We ran DD-r2SCANH with spin-orbit coupling on cubic RuSeTe (P213) and found that its offset of the lowest direct gap above the band gap computed with DD-r²SCANH is 0.20 eV.

When a (10-14) slab of rhombohedral Ba2IP (R-3m) is calculated with r2SCAN+rVV10, the surface energy γ is 0.41 J m⁻².

We ran r²SCAN on a (010) slab of orthorhombic BeCa2N2 (Ibam) and found that its E_vac − E_VBM is 2.37 eV.

We ran r²SCAN on rhombohedral B2CrGaO6 (R-3) (remark: the magnetic order is undecided) and found that its maximum local magnetic moment is 2.46 Bohr magnetons, its μ0M is 0.41 T and its energy by which FM order is favored over the best competing order is 2 meV per magnetic atom.

We ran r2SCAN+rVV10 on tetragonal AgAlBeMgSe4 (I-4) and found that its volume is 22.6 Å^3/atom.

When ThTe2 (P-3m1) (temperature: 700, phases: crystal) is calculated with r2SCAN+rVV10, the mean atomic volume of the crystalline phase from first-principles MD at 700 K is 41.14 Å^3/atom.

When cubic In7Pd3 (Im-3m) is calculated with r²SCAN, the volume is 21.4 Å^3/atom.

When ZrAs3 (Pnma) is calculated with r2SCAN+D4, the volume is 20.6 Å^3/atom.

We ran r2SCAN+rVV10 on tetragonal Cs4H4N2S (P4/mbm) and found that its net magnetic moment μ is 0.00 μB/atom.

We ran r²SCAN on a (0001) slab of trigonal CdClHO (P-3m1) and found that its semi-local DFT ionization potential (IP) is 8.28 eV and its semi-local DFT electron affinity (EA) is 5.62 eV.

We ran r²SCAN on Ta5Pt2 (I4/mmm) and found that its net magnetic moment μ is 0.00 μB/atom.

We ran r²SCAN on tetragonal AlCoRuSi (P4/nmm) and found that its D_calc is 7.58 g/cm^3, its E_coh is 5.44 eV atom⁻¹ and its DOS(EF) is 0.191 per eV per atom.

When orthorhombic BiPS4 (Ibca) is calculated with r2SCAN+rVV10, the formation energy from the elements is -0.39 eV atom⁻¹.

We ran HSE on orthorhombic GaS3Sc (Pnma) and found that its calculated bandgap is 3.04 eV.

When a (001) slab of tetragonal BiGaRh2 (P4/nmm) (sites: 2) is calculated with the study of adsorption in the RPA (on RPBE's orbitals and structures), the RPA energy of atop CO relative to its most stable non-atop site is 0.67 eV.

We ran r²SCAN on Ni5Zn4Ge2 (Immm) and found that its net magnetic moment μ is 0.00 μB/atom.